Simulation summary

According to r2SCAN meta-GGA, SrYGaTe4 (space group #11) has a calculated energy gap of 1.13 eV.

At the r2SCAN meta-GGA level, Mn3Ga2Al2 (space group #12) shows a calculated energy gap of 0.00 eV.

According to HSE06 hybrid DFT, MgBO2F (space group #14) has a calculated energy gap of 8.84 eV.

At the r2SCAN meta-GGA level, HfZr3O8 (space group #2) shows a calculated energy gap of 4.21 eV.

At the r2SCAN+rVV10 level, CaYNTe (space group R3m) shows a calculated energy gap of 0.25 eV.

According to HSE06 hybrid DFT, CrTeI (space group F-43m) has a calculated energy gap of 1.26 eV.

At the HSE06 hybrid DFT level, Li2Y2Ge2Mo9O24 (space group #160) shows a calculated energy gap of 1.81 eV.

At the HSEsol level, Cs4Sb2IBrCl10 (space group #65) shows a calculated energy gap of 0.44 eV.